Computed values

PBEsol gives Zn6AuCuIr4 (P2/m, No. 10) an average volume per atom of 13.5 Å³/atom.